B3LYP-D4/C-PCM predicts that the first transition state in the aqueous cleavage of the Si-N bond of Si(OH)3-NHSiH3 (a cluster model of silicon nitride) by H3PO4 with H3O⁺ (3 further explicit waters, etchant at 1 mol/L, its parts already together, associative path; at this point: Si-O forms) has a Si-N distance (bond to the leaving group) of 1.845 Å, a magnitude of the imaginary frequency of 44 cm-1, a Si-O distance (forming bond) of 2.736 Å and an angle between the forming bond and the bond to the leaving group of 171 degrees.
B3LYP-D4/C-PCM predicts that the first transition state in the aqueous cleavage of the Si-N bond of Si(NH2)(OH)2-N(SiH3)2 (a cluster model of silicon nitride) by acid hydrolysis with H3O⁺ (3 further explicit waters, etchant at 1 mol/L, associative path; at this point: Si-O forms) has a Si-N distance (bond to the leaving group) of 1.707 Å, a magnitude of the imaginary frequency of 72 cm-1, a Si-O distance (forming bond) of 2.602 Å and an angle between the forming bond and the bond to the leaving group of 84 degrees.
B3LYP-D4/C-PCM gives the transition state in the aqueous cleavage of the Si-N bond of Si(NH2)-NH at a corner of the cage Si4(NH)6, whose other corners bear H (a cluster model of silicon nitride) by HF (3 further explicit waters, etchant at 1 mol/L, direct path with no adduct; at this point: Si-F forms and Si-N breaks) a Si-N distance (bond to the leaving group) of 1.902 Å, a magnitude of the imaginary frequency of 77 cm-1, a Si-F distance (forming bond) of 2.623 Å and an angle between the forming bond and the bond to the leaving group of 174 degrees.
B3LYP-D4/C-PCM gives the third transition structure along the Si–N scission pathway for the aqueous reaction of H2PO4⁻ with silicon nitride modeled as a Si(OH)3-N(SiH3)2 cluster (3 further explicit waters, etchant at 1 mol/L, associative path; at this point: Si-N breaks) a Si-N distance (bond to the leaving group) of 2.361 Å and a magnitude of the imaginary frequency of 122 cm-1.
B3LYP-D4/C-PCM gives the second intermediate in the aqueous cleavage of the Si-N bond of Si(NH2)F2-N(SiH3)2 (a cluster model of silicon nitride) by OH⁻ (3 further explicit waters, etchant at 1 mol/L, associative path; at this point: adduct) a Si-N distance (bond to the leaving group) of 1.753 Å, a Si-O distance (new bond) of 1.638 Å and an angle between the new bond and the bond to the leaving group of 122 degrees.
B3LYP-D4/C-PCM predicts that transition state 2 of the aqueous Si(NHSiH3)2(NH2)-NH2 + H3PO4 reaction (Si-N cleavage, silicon nitride cluster model) (3 further explicit waters, etchant at 1 mol/L, associative path; at this point: Si-N breaks) has a Si-N distance (bond to the leaving group) of 2.799 Å and a magnitude of the imaginary frequency of 84 cm-1.
B3LYP-D4/C-PCM gives the second transition state for Si–N bond breaking in SiCN wet etching by aqueous F⁻ (cluster model Si(OH)3-NHSi(CH3)3) (3 further explicit waters, etchant at 1 mol/L, associative path; at this point: H transfer) a Si-N distance (bond to the leaving group) of 1.876 Å and a magnitude of the imaginary frequency of 1084 cm-1.
B3LYP-D4/C-PCM predicts that the fourth intermediate in the aqueous cleavage of the Si-N bond of Si(NH2)F2-NH2 (a cluster model of silicon nitride) by HF with H3O⁺ (3 further explicit waters, etchant at 1 mol/L, its parts already together, associative path; at this point: adduct) has a Si-N distance (bond to the leaving group) of 1.920 Å, a Si-O distance (new bond) of 1.826 Å and an angle between the new bond and the bond to the leaving group of 90 degrees.
B3LYP-D4/C-PCM predicts that the first transition state in the aqueous cleavage of the Si-N bond of Si(NH2)3-N(SiH3)2 (a cluster model of silicon nitride) by F⁻ (3 further explicit waters, etchant at 1 mol/L, associative path; at this point: Si-F forms) has a Si-N distance (bond to the leaving group) of 1.766 Å, a magnitude of the imaginary frequency of 93 cm-1, a Si-F distance (forming bond) of 2.132 Å and an angle between the forming bond and the bond to the leaving group of 82 degrees.
B3LYP-D4/C-PCM predicts that the second intermediate in the aqueous cleavage of the Si-N bond of SiF-NH at a corner of the cage Si4(NH)6, whose other corners bear H (a cluster model of silicon nitride) by HF (3 further explicit waters, etchant at 1 mol/L, associative path; at this point: adduct) has a Si-N distance (bond to the leaving group) of 2.099 Å.
B3LYP-D4/C-PCM gives the first transition state in the aqueous cleavage of the Si-N bond of Si(OH)2-NH in the ring Si(OH)2NH(SiH2NH)2 (a cluster model of silicon nitride) by water (helped by H3PO4) (3 further explicit waters, etchant at 1 mol/L, associative path; at this point: Si-O forms) a Si-N distance (bond to the leaving group) of 1.705 Å, a magnitude of the imaginary frequency of 60 cm-1, a Si-O distance (forming bond) of 2.717 Å and an angle between the forming bond and the bond to the leaving group of 80 degrees.
B3LYP-D4/C-PCM predicts that intermediate 2 of the aqueous SiF3-N(SiH3)2 + H2PO4⁻ reaction (silicon nitride cluster model, Si–N cleavage) (3 further explicit waters, etchant at 1 mol/L, associative path; at this point: adduct) has a Si-N distance (bond to the leaving group) of 1.738 Å, a Si-O distance (new bond) of 1.690 Å and an angle between the new bond and the bond to the leaving group of 124 degrees.
B3LYP-D4/C-PCM predicts that the second intermediate in the aqueous cleavage of the Si-N bond of Si(NHSiH3)(OH)2-NHSiH3 (a cluster model of silicon nitride) by F⁻ (3 further explicit waters, etchant at 1 mol/L, associative path; at this point: adduct) has a Si-N distance (bond to the leaving group) of 2.017 Å, a Si-F distance (new bond) of 1.727 Å and an angle between the new bond and the bond to the leaving group of 174 degrees.
B3LYP-D4/C-PCM predicts that the first intermediate in the aqueous cleavage of the Si-N bond of Si(NH2)(OH)2-N(SiH3)2 (a cluster model of silicon nitride) by HF2⁻ (3 further explicit waters, etchant at 1 mol/L, associative path; at this point: adduct) has a Si-N distance (bond to the leaving group) of 1.751 Å, a Si-F distance (new bond) of 1.714 Å and an angle between the new bond and the bond to the leaving group of 92 degrees.
B3LYP-D4/C-PCM predicts that the TS3 structure on the aqueous-phase pathway for Si–N scission of Si(NH2)3-N(CH3)SiH3 (a molecular model of SiCN) by the OH⁻ anion (3 further explicit waters, etchant at 1 mol/L, associative path; at this point: H transfer) has a Si-N distance (bond to the leaving group) of 1.929 Å and a magnitude of the imaginary frequency of 725 cm-1.
B3LYP-D4/C-PCM predicts that the first intermediate in the aqueous cleavage of the Si-N bond of Si(NHSiH3)2(OH)-NHSiH3 (a cluster model of silicon nitride) by HF with HCl (3 further explicit waters, etchant at 1 mol/L, its parts already together, associative path; at this point: adduct) has a Si-N distance (bond to the leaving group) of 1.770 Å, a Si-F distance (new bond) of 1.724 Å and an angle between the new bond and the bond to the leaving group of 91 degrees.
B3LYP-D4/C-PCM gives the third intermediate in the aqueous cleavage of the Si-N bond of Si(NH2)3-N(CH3)SiH3 (a cluster model of SiCN) by HF with H3O⁺ (3 further explicit waters, etchant at 1 mol/L, its parts already together, associative path; at this point: adduct) a Si-N distance (bond to the leaving group) of 1.782 Å.
B3LYP-D4/C-PCM predicts that TS3 (Si(NH2)3-NHBH2 + H3PO4, Si–N cleavage path, SiBN cluster model, aq.) (3 further explicit waters, etchant at 1 mol/L, associative path; at this point: Si-N breaks) has a Si-N distance (bond to the leaving group) of 2.434 Å and a magnitude of the imaginary frequency of 150 cm-1.
ωB97X-D3(BJ) predicts that the transition state of the gas-phase reaction Si(CH3)2(N(CH3)2)2 + SiCl(OSiH3)3 → SiCl(CH3)2(N(CH3)2) + Si(OSiH3)3(N(CH3)2) (singlet path; second reactant: a molecular model of a chloride; surface modeled: silica) has a Si-N distance (breaking bond) of 2.50 Å, a Si-N Mayer bond order (breaking bond) of 0.27, a Si-Cl distance (breaking bond) of 3.00 Å, a Si-Cl Mayer bond order (breaking bond) of 0.12, a Si-Cl distance (forming bond) of 2.31 Å and a Si-Cl Mayer bond order (forming bond) of 0.70.
B3LYP-D4/C-PCM predicts that the fourth intermediate in the aqueous cleavage of the Si-N bond of Si(NH2)2F-NHSiH3 (a cluster model of silicon nitride) by HF2⁻ (4 further explicit waters, etchant at 1 mol/L, associative path; at this point: adduct) has a Si-N distance (bond to the leaving group) of 1.968 Å.
PBE0-D3(BJ) gives gaseous Si(NMe2)3(SMe) a Si-N distance (centre to ligand) of 1.719 Å, a Si-S distance (centre to ligand) of 2.150 Å, an intrinsic atomic orbital charge on the central Si of 1.32 e and a Bader charge on the central Si of 3.06 e.
ωB97X-D3(BJ) predicts that the gas-phase reaction Al(CH3)3 + cyclo[NHSiH2NHSiH2] → Al(NHSiH2NHSiH2CH3)(CH3)2 (second reactant: a molecular model of a silazane ring of two Si; surface modeled: silicon nitride) (remark: a structure keeps a stray imaginary mode) has a Si-N distance (reacting bond in the second reactant) of 1.73 Å, a Si-N Mayer bond order (reacting bond in the second reactant) of 1.05 and a Hirshfeld charge on the Si at the reaction site in the second reactant of 0.42 e.
B3LYP-D4/C-PCM gives the third intermediate in the aqueous cleavage of the Si-N bond of Si(NHSiH3)2(NH2)-NH2 (a cluster model of silicon nitride) by water (helped by H2PO4⁻) (3 further explicit waters, etchant at 1 mol/L, associative path; at this point: adduct) a Si-N distance (bond to the leaving group) of 1.971 Å.
B3LYP-D4/C-PCM predicts that the first transition state in the aqueous cleavage of the Si-N bond of Si(NH2)3-NHSiF3 (a cluster model of silicon nitride) by F⁻ (3 further explicit waters, etchant at 1 mol/L, associative path; at this point: Si-F forms) has a Si-N distance (bond to the leaving group) of 1.788 Å, a magnitude of the imaginary frequency of 132 cm-1, a Si-F distance (forming bond) of 2.330 Å and an angle between the forming bond and the bond to the leaving group of 179 degrees.